Calculated properties

We ran DFT-r2SCAN on iridium-193 Mössbauer spectra of Ce2CrIrP2O2 in P-4m2 and found that its δIS (Ir, rel. to Ir metal) is -0.11 mm/s, its quadrupole splitting ΔEQ of Ir is 1.61 mm/s, its electric field gradient Vzz at Ir is 10.4 ×10²¹ V/m² and its η of the EFG at Ir is 0.00. We ran r²SCAN+rVV10 on iridium-193 Mössbauer spectra of Ba3Sr2Ir in C2/c and found that its δIS (Ir, rel. to Ir metal) is 2.83 mm/s, its quadrupole splitting ΔEQ of Ir is 1.76 mm/s, its electric field gradient Vzz at Ir is 10.5 ×10²¹ V/m² and its η of the EFG at Ir is 0.74. We ran DFT-r2SCAN on iridium-193 Mössbauer spectra of Mg2InIrO6 in R3 and found that its δIS (Ir, rel. to Ir metal) is -0.17 mm/s, its quadrupole splitting ΔEQ of Ir is 4.06 mm/s, its electric field gradient Vzz at Ir is 26.2 ×10²¹ V/m² and its η of the EFG at Ir is 0.14. When iridium-193 Mössbauer spectra of PrIr3B2 in P6/mmm is calculated with DFT-r2SCAN, the δIS (Ir, rel. to Ir metal) is -0.03 mm/s, the quadrupole splitting ΔEQ of Ir is 1.75 mm/s, the electric field gradient Vzz at Ir is 11.1 ×10²¹ V/m² and the η of the EFG at Ir is 0.41. We ran DFT-r2SCAN on iridium-193 Mössbauer spectra of SnIrO4 in Cmmm and found that its δIS (Ir, rel. to Ir metal) is -1.03 mm/s, its quadrupole splitting ΔEQ of Ir is -2.33 mm/s, its electric field gradient Vzz at Ir is -15.1 ×10²¹ V/m² and its η of the EFG at Ir is 0.13.